A (010)-oriented film of Mg3Ga2Al (~7 Å thick ({001} of the parent tetragonal lattice), outermost Mg replaced by Cd) was studied in PBEsol, where its density of states N(E) averaged over approximately E_F ± 0.2 eV equals 0.451 states/eV per atom.
Within HSE06, a (001)-oriented BaPd4B surface in No. 62 (6.0-Å-thick slab) is found to have a density of states N(E) averaged over approximately E_F ± 0.2 eV of 0.254 states/eV per atom.
VW8 in No. 139 was studied in PBEsol, where its density of states N(E) averaged over approximately E_F ± 0.2 eV equals 0.426 states/eV per atom, its Hill-averaged shear modulus G_H equals 148.4 GPa, its modulus of elasticity (Hill average) equals 383.8 GPa, its c11 equals 530.0 GPa, its c12 equals 200.4 GPa and its c13 equals 198.2 GPa.
a (100)-oriented SrCu2Si2 surface in No. 139 (4.1-Å-thick slab) was studied in PBEsol, where its density of states N(E) averaged over approximately E_F ± 0.2 eV equals 0.613 states/eV per atom.
Within TM, a (100)-oriented SrMoNiP2 surface in No. 119 (3.9-Å-thick slab) is found to have a density of states N(E) averaged over approximately E_F ± 0.2 eV of 0.401 states/eV per atom and a spin polarization ratio near the Fermi energy of -52.35 %.
A (100)-oriented film of BaZn2InSn (film thickness ~9 Å, plane indexed on the ordered lattice) was studied in vdW-DF-C09 (remark: doubtful), where its density of states N(E) averaged over approximately E_F ± 0.2 eV equals 0.387 states/eV per atom.
a (110)-oriented ScPt2In surface in No. 123 (7.3-Å-thick slab) was studied in SCAN+rVV10, where its density of states N(E) averaged over approximately E_F ± 0.2 eV equals 0.327 states/eV per atom.
BaPd2Al5 in Immm was studied in PBEsol, where its density of states N(E) averaged over approximately E_F ± 0.2 eV equals 0.334 states/eV per atom.
a (101)-oriented Sc3Ru2Au surface in No. 123 (12.3-Å-thick slab) was studied in HISS, where its density of states N(E) averaged over approximately E_F ± 0.2 eV equals 0.359 states/eV per atom.
a (11-20)-oriented CaPtAl2 surface in No. 160 (8.6-Å-thick slab) was studied in LDA, where its density of states N(E) averaged over approximately E_F ± 0.2 eV equals 0.474 states/eV per atom.
Within r²SCAN, a (10-10)-oriented Hf4In2BN surface in No. 164 (8.6-Å-thick slab) is found to have a density of states N(E) averaged over approximately E_F ± 0.2 eV of 0.541 states/eV per atom.
The (11-20) surface of RhPtCu2 in R3m (8.0 Å film) was studied in HSE06 (remark: doubtful), where its density of states N(E) averaged over approximately E_F ± 0.2 eV equals 0.601 states/eV per atom.
The (10-10) surface of MgLaCu2 in P63/mmc (11.9 Å film) was studied in HSE06, where its density of states N(E) averaged over approximately E_F ± 0.2 eV equals 0.694 states/eV per atom.
The (101) surface of Sc2BiO2 in I4/mmm (3.5 Å film) was studied in PBEsol, where its density of states N(E) averaged over approximately E_F ± 0.2 eV equals 0.301 states/eV per atom.
TaRh2Zn in No. 139 was studied in r²SCAN, where its density of states N(E) averaged over approximately E_F ± 0.2 eV equals 0.294 states/eV per atom and its average v_F equals 6.685 10⁵ m/s.
The (110) surface of Pt5Ni4 in I4/mmm (22.7 Å film) was studied in PBEsol, where its density of states N(E) averaged over approximately E_F ± 0.2 eV equals 1.586 states/eV per atom, its spin polarization ratio near the Fermi energy equals -46.68 % and its maximum atom-resolved spin moment equals 0.782 Bohr magnetons.
a (010)-oriented LaYCo2 surface in No. 38 (10.0-Å-thick slab) was studied in PBEsol, where its density of states N(E) averaged over approximately E_F ± 0.2 eV equals 1.055 states/eV per atom.
Within PBEsol, a (10-10)-oriented Y2Zn6Ge3 surface in No. 189 (19.4-Å-thick slab) is found to have a density of states N(E) averaged over approximately E_F ± 0.2 eV of 0.295 states/eV per atom.
Within r²SCAN, a (100)-oriented BiSb3Te6 surface in No. 44 (6.5-Å-thick slab) (remark: doubtful) is found to have a density of states N(E) averaged over approximately E_F ± 0.2 eV of 0.384 states/eV per atom.
a (11-20)-oriented Zr2AlC surface in No. 166 (6.6-Å-thick slab) was studied in r2SCAN+SOC, where its density of states N(E) averaged over approximately E_F ± 0.2 eV equals 0.729 states/eV per atom.
Within mBEEF, the (110) surface of Y2ZnAl in Fm-3m (5.0 Å film) is found to have a density of states N(E) averaged over approximately E_F ± 0.2 eV of 0.942 states/eV per atom.
a (110)-oriented ScHfN2 surface in No. 123 (11.2-Å-thick slab) was studied in OFR2, where its density of states N(E) averaged over approximately E_F ± 0.2 eV equals 0.276 states/eV per atom.
MoCu5 in No. 123 was studied in r²SCAN, where its density of states N(E) averaged over approximately E_F ± 0.2 eV equals 0.430 states/eV per atom.
Within HISS, Ta5Ru3 in No. 123 is found to have a density of states N(E) averaged over approximately E_F ± 0.2 eV of 0.661 states/eV per atom.